First-principles data

Calculations on the aqueous equilibrium [Cu(NO3)(H2O)5]⁺ ⇌ [Cu(NO3)(OH)(H2O)3] + H2O + H⁺ (ligand, in any protonation state: nitrate) with r2SCAN-D4/SMD//B3LYP-D4 with 12 explicit outer waters (remark: the same calculation in ωB97M-V/SMD missed its lab check; the method's mean absolute error on like measurements is 2.6 log units) yield an acidity constant pK_a at 25 °C of 3.3.
Calculations on an O atom (bonded to H and C, and to Hf of the surface; donating an H bond to O) of intact adsorbed CF3COOH on hydroxyl-covered monoclinic HfO2(-111) with OH densities of 2.3 nm⁻² (terminal) and 2.3 nm⁻² (bridging) (at a coverage of 0.76/nm²) with r2SCAN on r2SCAN+rVV10 geometries (remark: at best metastable, as a reacted form is lower; a bond of the surface opens) yield a Bader charge on O in the ground state of -1.22 e, a Q_Bader of O (final state, incl. core-hole charge) of -0.75 e and a ΔN_Bader of the adsorbate (core-hole state minus ground state, overestimates charge transfer) of 0.30.
With r2SCAN-D4//ωB97X-D3(BJ), we obtain for the gas-phase dissociative electron attachment e⁻ + Co(MeCp) → Co + MeCp⁻ (remark: not checked against measurements) a thermodynamic threshold energy at 0 K of 1.21 eV.
With transition-state theory on rev-vdW-DF2//r2SCAN+rVV10, we obtain for the reaction LaCp3 → C15H14La* + H* (by C-H scission; LaCp3 = tris(cyclopentadienyl)lanthanum) on clean (110) facet of W (1.13 nm² supercell, gas pressure 10 Pa) (remark: this method missed its lab check on sticking probabilities; crowded by its periodic images; the adsorbed molecule has a nearly broken bond) a log10 of the net rate per site in s⁻¹ at 150 °C, for this reaction in the absence of competing ones of 4.1, a log10 of the net rate per site in s⁻¹ at 250 °C, for this reaction in the absence of competing ones of 4.1, a log10 of the net rate per site in s⁻¹ at 350 °C, for this reaction in the absence of competing ones of 4.1 and a log10 of the net rate per site in s⁻¹ at 450 °C, for this reaction in the absence of competing ones of 4.0.
Calculations on the reaction N-H* + MoCl5 → N-MoCl4* + HCl at a full inhibitor layer of acetylacetone (enol) (bound by Hacac + NH2* → C5H7O2* + NH3; 3.4 per nm²) on NH2/NH-terminated amorphous Si3N4 (4.3 NH2/nm², 4.3 NH/nm²) (supercell area of 1.16 nm²) with r2SCAN+rVV10 (remark: not checked against measurements; from a constrained structure, not a true saddle; its edge-sharing tetrahedra may be unusually reactive; one patch of a glass that a learned potential made; the slab has a lower form) yield an apparent barrier (transition state vs. separated reactants) of 4.79 eV, a ΔE‡ (from the adsorbed state) of 6.28 eV and a ΔETS, inhibited minus uninhibited surface, each at its best site of 5.78 eV.
Calculations on the protonolysis reaction Al(CH3)2Cl(g) + N2H4(g) → Al(NH2NH)(CH3)2(g) + HCl(g) with ωB97M-V//ωB97X-D3(BJ) yield a H(products) − H(reactants) at 298 K of 71.6 kJ mol⁻¹, a Gibbs free energy of reaction at 100 °C and 1 bar of 80.4 kJ mol⁻¹, a Gibbs free energy of reaction at 200 °C and 1 bar of 82.2 kJ mol⁻¹, a Gibbs free energy of reaction at 300 °C and 1 bar of 83.7 kJ mol⁻¹ and a Gibbs free energy of reaction at 400 °C and 1 bar of 85.0 kJ mol⁻¹.
Calculations on the gas-phase reaction BH2N(C(CH3)(NCH3))(CH3) → CH3NC(CH3)NCH2 + BH3 with transition-state theory on ωB97M(2)//PBE0-D3(BJ) with Lindemann falloff (remark: the same calculation in ωB97M-V missed its lab check on main-group rates; the saddle lies below the separated products) yield a log10 of the upper-bound rate coefficient in s⁻¹ (300 °C, 100 Pa N2 buffer gas) of -6.1.
Calculations on an In atom (neighbours O at 2.04, 2.08, 2.09 and 2.09 Å; H at 2.21 Å; nearest metal Zn at 3.12 Å; 2.21 Å from the defect) at interstitial H (charge 0; as H on metal; nearest metals Zn at 2.0 Å, In at 2.2 Å, Zn at 2.6 Å, In at 2.8 Å and In at 3.1 Å) in amorphous multicomponent oxide with In, Ga and Zn cations in a mole ratio of 4:1:1 with r2SCAN (remark: a learned potential made the glass; the structure isn't a minimum in HSE06; this form is never the stable one in HSE06) yield an atomic s spin population ρs in the PAW sphere of -0.011 electrons, a np↑ − np↓ within the atomic PAW sphere of -0.003 electrons and a local d spin magnetization in the PAW sphere of 0.014 electrons.
Calculations on the Σ43 (556)[1-10] symmetric tilt grain boundary in bcc Mo with r2SCAN (remark: not checked against measurements) yield a work of separation, W_sep of 4.40 J/m^2.
With HSE06, we obtain for interstitial H in amorphous InGaZnO4 of low density (4.75 g/cm³) (mean over 7 sites with 1 In around the site, Fermi level at the conduction band minimum, against ½H2) (remark: a learned potential made the glass; not checked against measurements) a defect formation energy for q = -1, with only the hydride counted at q = -1 of 0.51 eV.
With r2SCAN+rVV10, we obtain for dicarbonyl(cyclopentadienyl)(ethyl)ruthenium adsorbed on O-covered TiN(111) (1 ML O in the sites the next N layer would occupy), 1/3 of the O carrying H (supercell area of 0.93 nm²) a minimum O(molecule)–H(surface) distance of 2.18 Å and a q_Bader of the adsorbed molecule of 0.04 e.
Calculations on the (110) face of PdAl in P2_13, no. 198 (outer planes as cut: Al/Al/AlPd/Pd at depths of 0.0/0.4/1.1/1.8 Å) with rev-vdW-DF2 (remark: not checked against measurements) yield a work function φ of 4.29 eV.
With r2SCAN, we obtain for the H_i–O_i complex in monoclinic ZrO2 in P2_1/c, no. 14 (q = -1, point group C1) a H...O separation between the hydrogen of the defect and the closest acceptor it points towards of 1.949 Å, a length of the defect's O-H bond of 0.964 Å and a net μ_spin of 0 Bohr magnetons.
Calculations on an O atom (bonded to 2 In and 2 Zn; 3.69 Å from the defect) at interstitial H (charge +1; as a hydroxyl; nearest metals Zn at 2.3 Å, In at 2.6 Å, In at 2.8 Å, Ga at 2.8 Å and Zn at 3.3 Å) in amorphous multicomponent oxide with In, Ga and Zn cations in a mole ratio of 1:1:2 with HSE06 on r2SCAN geometries (remark: such values missed their lab check; a learned potential made the glass; the sign means little, as η is near 1) yield a ¹⁷O quadrupole coupling constant (C_Q) of 1.96 MHz.
With a mean-field microkinetic model on RPBE//rev-vdW-DF2 (worse than guessing on published processes), we obtain for thermal ALD of CoAl on Al/Co-terminated CoAl(110) from Co(iPr-amd)2, then Al(CH3)3 (doses: 10 Pa for 2 s then 100 Pa for 10 s, with 5 s purges, iPr-amd: N,N'-diisopropylacetamidinate) (remark: this model missed its lab check; the precursor already loosens a ligand as it lands; the model has no sink for the precursor's carbon, so any that stays limits growth; the precursor may be bound too weakly, as this method favours another spin; the cycles deposit an excess of the co-reactant's metal, with solid C favoured; the co-reactant alone keeps depositing its own metal) a net areal density of Al atoms added per cycle at 400 °C of 9.0 atoms/nm² and a net areal density of Co atoms added per cycle at 400 °C of 0.00 atoms/nm².
With LC-ωPBE-D3(BJ)/SMD//B3LYP-D4, we obtain for the aqueous Si(OH)3-OSi(OH)3 + HF reaction (Si–O cleavage, SiO2 cluster model) (plus 3 explicit H2O, etchant conc. 1 M, proceeding associatively on a path other than the lowest found) (remark: this method missed its lab check) an effective activation Gibbs energy at 25 °C (maximum rise above the lowest preceding minimum, reactants included) of 67.5 kJ mol⁻¹.